- diffusion of the pair of substitutional S and a vacancy on Si sites along the coincidence interface of tetragonal WSi2(110) with Ti-terminated TiN(111), domain-matched at 4:9 surface unit cells, 0.2° twist, TiN carrying strains of 1.2% and 0.4%: PBEsol (remark: the same calculation in r2SCAN missed its lab check; an idealized interface) defect segregation energy with respect to bulk WSi2 (negative = bound) -1.77 eV
- diffusion of the interstitial C along the (103)[010] symmetric tilt grain boundary in C11b WSi2: RPBE (remark: not checked against measurements) defect segregation energy with respect to bulk WSi2 (negative = bound) -2.51 eV